Simulation summary

According to HSE06, AlNiMoTa in #216 (remark: without LO-TO splitting) has a highest-frequency Γ mode without LO–TO splitting of 302 cm⁻¹.
According to r2SCAN, K3MgCdBiO6 in C2 (on the lattice of K3MgCoBiO6) (remark: without LO-TO splitting) has a highest-frequency Γ mode without LO–TO splitting of 557 cm⁻¹.
According to HSE06, BaCdGa3 in I-4m2 (remark: without LO-TO splitting) has a highest-frequency Γ mode without LO–TO splitting of 189 cm⁻¹.
At the N12 level, In₂CuAgTe₄ in #121 (+2% biaxial strain in the (001) plane, other dimensions held) (remark: without LO-TO splitting) shows a highest-frequency Γ mode without LO–TO splitting of 161 cm⁻¹.
According to PET-OMat-S+D3(BJ) (machine-learned potential), ordered BeSn₀.₅Ge₀.₅P₂ in #82 (-1% biaxial strain in the (001) plane) (remark: without LO-TO splitting) has a highest-frequency Γ mode without LO–TO splitting of 642 cm⁻¹.
According to r2SCAN, AlPtSr₂ in #160 (remark: without LO-TO splitting) has a highest-frequency Γ mode without LO–TO splitting of 300 cm⁻¹.
According to PBEsol, Cd₂PbRb₂Se₄ in #12 (remark: without LO-TO splitting) has a highest-frequency Γ mode without LO–TO splitting of 198 cm⁻¹.
At the PBEsol level, PdBaO₃ in #182 (remark: without LO-TO splitting) shows a highest-frequency Γ mode without LO–TO splitting of 605 cm⁻¹.